Calculated properties

Task: estimate the PBEsol result for ThAl3 [P6_3/mmc].
Answer: ratio of the resistivity along the least conductive direction to that along the most conductive 1.41, minimum eigenvalue of the electron-phonon resistivity tensor ρ_e-ph at room temperature 13.46 μΩ-cm, line resistivity at 8 nm linewidth and 300 K (square cross-section) 25.5 μΩ-cm, Drude scattering time τ at room temperature 14.6 fs, PBEsol plasma energy 4.48 eV and ρ_ph(77 K) from Ziman's resistivity formula 2.31 μΩ-cm

Q: What does PBEsol give for Ca2Pt2Cd [Immm]?
A: The ratio of the resistivity along the least conductive direction to that along the most conductive is 1.59, the minimum eigenvalue of the electron-phonon resistivity tensor ρ_e-ph at room temperature is 8.61 μΩ-cm, the line resistivity at 8 nm linewidth and 300 K (square cross-section) is 19.2 μΩ-cm, the Drude scattering time τ at room temperature is 18.3 fs, the PBEsol plasma energy is 5.00 eV and the ρ_ph(77 K) from Ziman's resistivity formula is 2.11 μΩ-cm.